## MgMn₂As₂ in P3̄m1, No. 164
r²SCAN results
density-of-states mass of the electrons: 3.13 mₑ
electron mass in the lightest direction: 1.18 mₑ
electron mass in the heaviest direction: 1.22 mₑ
electrons' distance to the next band at their edge: 0.66 eV
density-of-states mass of the holes: 1.41 mₑ
hole mass in the lightest direction: 0.31 mₑ

## CrSeCl in Pmmn, No. 59
r2SCAN+rVV10 results
density-of-states mass of the electrons: 2.19 mₑ
electron mass in the lightest direction: 0.21 mₑ
electron mass in the heaviest direction: 11.54 mₑ
electrons' distance to the next band at their edge: 0.20 eV
density-of-states mass of the holes: 0.88 mₑ
hole mass in the lightest direction: 0.26 mₑ